CaTe2O5 (Fmm2, #42); r2SCAN+rVV10; net spin moment: 0.00 Bohr magnetons per atom
CsInAs (P4/nmm, #129); r2SCAN+rVV10; net spin moment: 0.00 Bohr magnetons per atom
As2Se3 (R-3m); vdW-DF3-opt2; net spin moment: 0.00 Bohr magnetons per atom
SrIn4 (C2/m, #12); r²SCAN; net spin moment: 0.00 Bohr magnetons per atom
Sb4O5 (Imm2, #44); r²SCAN; net spin moment: 0.00 Bohr magnetons per atom
MgHf2RuRh2 (P4/mmm); GGA-PBEsol; net spin moment: 0.00 Bohr magnetons per atom
BaHf4S8 (R-3m, #166); r²SCAN; net spin moment: 0.00 Bohr magnetons per atom
TiVB2 (Amm2, #38); r²SCAN; net spin moment: 0.00 Bohr magnetons per atom
TaNbSn (Fdd2, #43); r²SCAN; net spin moment: 0.00 Bohr magnetons per atom
LuCdCCl (P-3m1, #164); r2SCAN+D4; net spin moment: 0.00 Bohr magnetons per atom
AcCu2Si2 (I4/mmm, #139); r2SCAN+rVV10; net spin moment: 0.00 Bohr magnetons per atom
LuCl3 (P63/m); r2SCAN+rVV10; net spin moment: 0.00 Bohr magnetons per atom
cadmium oxide (CdO) (P6_3/mmc, #194); HSE; net spin moment: 0.00 Bohr magnetons per atom
TlPb2Te2Cl (I4/mmm, #139); r²SCAN; net spin moment: 0.00 Bohr magnetons per atom
BeIBr (Pmm2, #25); rev-vdW-DF2; net spin moment: 0.00 Bohr magnetons per atom
KAuHg2H2 (Immm); r2SCAN+rVV10; net spin moment: 0.00 Bohr magnetons per atom
Cs6TlPb8 (R-3); r2SCAN+rVV10; net spin moment: 0.00 Bohr magnetons per atom
KBe2P2 (I4/mmm, #139); r²SCAN; net spin moment: 0.00 Bohr magnetons per atom
Cs2SbP (P2_12_12_1, #19); r2SCAN+rVV10; net spin moment: 0.00 Bohr magnetons per atom
Rh2Ir7C (P-3m1, #164); r²SCAN; net spin moment: 0.00 Bohr magnetons per atom
LiGaSi2O6 clinopyroxene (C2/c, #15); HSE; net spin moment: 0.00 Bohr magnetons per atom
SrNbO3 (P4/mbm); r²SCAN; net spin moment: 0.00 Bohr magnetons per atom
NdZnAsO (P4/nmm, #129); r²SCAN (remark: 4f moments left out); net spin moment: 0.00 Bohr magnetons per atom
VMoSi4 (P4/mmm, #123); r²SCAN; net spin moment: 0.00 Bohr magnetons per atom
CaAs9 (R-3m, #166); r²SCAN; net spin moment: 0.00 Bohr magnetons per atom
CaZn2N2 (P-3m1, #164); r²SCAN; net spin moment: 0.00 Bohr magnetons per atom
NbVO5 (Pna2_1, #33); r²SCAN; net spin moment: 0.00 Bohr magnetons per atom
ZrTi2O (Cmmm); r²SCAN; net spin moment: 0.00 Bohr magnetons per atom
Cs6LiPb8 (R-3); r2SCAN+rVV10; net spin moment: 0.06 Bohr magnetons per atom
ScMgRuAg2 (I4mm); r²SCAN; net spin moment: 0.00 Bohr magnetons per atom
Zr6CuBi2 (P-62m, #189); r²SCAN; net spin moment: 0.00 Bohr magnetons per atom
BaIr2Si2 (I4/mmm, #139); r²SCAN; net spin moment: 0.00 Bohr magnetons per atom